Computed values

Within r²SCAN on HSE06 geometries, Mn on Ga's site next to a vacancy of N in wurtzite GaN (space group P63mc) (charge +2, spin 3/2, about Cs symmetry, nucleus: Ga with 3 N at 1.89 to 1.90 Å, 3.48 Å from the atom with the most spin, mean of 2 alike) (remark: may be spin-contaminated; the isotropic part lacks core polarization; in a test radical the isotropic part was over 25% off the all-electron value) is found to have an isotropic ⁶⁹Ga hyperfine coupling a of -27.5 MHz and an axial ⁶⁹Ga hyperfine coupling b (A∥ = a + 2b) of -8.09 MHz.

SiH(CH3)3* → SiH(CH3)2* + CH3* on Mo(110) precovered with 10.7 F atoms/nm² (in-plane cell area 1.12 nm²) was studied in harmonic transition-state theory on r²SCAN+rVV10//rev-vdW-DF2 (remark: the same calculation in rev-vdW-DF2 missed its lab check on clean surfaces' barriers; the layer rearranges into a higher form than its reference, and a lower one may exist; the layer has a lower arrangement that the search missed; only an estimate, as no saddle converged; may be too fast, as any rise to the separated fragments isn't counted), where its log10 of the forward rate constant in s⁻¹ (200 °C) equals 0.4, its log10 of the forward rate constant in s⁻¹ (300 °C) equals 2.4 and its log10 of the forward rate constant in s⁻¹ (400 °C) equals 3.8.

An O atom (neighbours Ga at 1.83 Å (which has 4 O), Ga at 1.85 Å (4 O), Ga at 1.86 Å (5 O); 2.79 Å from the defect) at an O vacancy (charge +2; the missing O was bonded to 2 Ga; nearest metals Ga at 2.5 Å, Ga at 2.9 Å, Ga at 3.2 Å, Ga at 3.4 Å and Ga at 3.6 Å) in Ga2O3 in the amorphous state was studied in r²SCAN with half a core hole (remark: such values missed their lab check; a learned potential made the glass; includes a lasting rearrangement of the glass), where its shift of the onset of the O K-edge absorption (relative to the same atom without the defect) equals 0.26 eV and its shift of the centroid of the O K-edge absorption (relative to the same atom without the defect) equals -0.21 eV.

Within PBEsol on HSE06 geometries, Al on Ti's site next to a vacancy of O in tetragonal SrTiO3 (space group I4/mcm) (charge +2, spin 1/2, on the O site with 4 Sr and 2 Ti at a mean 2.49 Å, about C1 symmetry, nucleus: Al with 5 O at 1.78 to 1.85 Å, part of the defect, 1.84 Å from the atom with the most spin) (remark: some of the distortion may be the host's own; the isotropic part lacks core polarization) is found to have an isotropic ²⁷Al hyperfine coupling a of -23.6 MHz and an axial ²⁷Al hyperfine coupling b (A∥ = a + 2b) of -0.87 MHz.

Hafnium-site zinc in ordered Hf0.5Zr0.5O2 (space group Pc, #7) (polar orthorhombic phase, Hf and Zr in alternate (001) planes, charge -1, spin 1/2, about C1 symmetry, nucleus: Zr with 7 O at 2.01 to 2.28 Å, 2.28 Å from the atom with the most spin) was studied in DFT-HSE06 (remark: this charge is never the stable one; the isotropic part is numerically unsure by about 3 MHz; the isotropic part lacks core polarization), where its isotropic ⁹¹Zr hyperfine coupling a equals 8.91 MHz.

Within ωB97M-V//r²SCAN+rVV10, the etch step (*C)3CH + OH(g) → (*C)3C• + H2O(g) (OH• taking H) on H-saturated diamond(111) surface with each top C bearing one H (surface area of 0.88 nm² per cell) (remark: r2SCAN+rVV10 missed its lab check on barriers; no saddle was found; semilocal DFT tends to lower or remove radicals' barriers) is found to have an overall barrier (largest rise from any state to a later one, desorption included) of 0.30 eV.

Within r²SCAN-D4//ωB97X-D3(BJ), the product complex of the gas-phase abstraction WOF4 + GeH3 → WOF3 + GeH3F (doublet) (remark: not checked against measurements; strong spin-orbit coupling is left out) is found to have an enthalpy at 298 K relative to the separated reactants of -40.0 kJ/mol.

RuH2(PF3)4 adsorbed on the C2H5-precovered Al-terminated RuAl(100) surface (4.3 C2H5/nm²) (in-plane cell area 1.61 nm²) was studied in r²SCAN+rVV10//rev-vdW-DF2 (remark: the same calculation in rev-vdW-DF2 missed its lab check on clean surfaces; an adsorbed state may be short-lived; only a state on top of the layer, and a chemisorbed one may have been missed), where its adsorption energy (negative if bound) equals -0.58 eV.